Calculated properties

## Fe12CrSi3 (Pm-3m, No. 221)
GGA-PBE results
magnetic moment: 1.23 μB per atom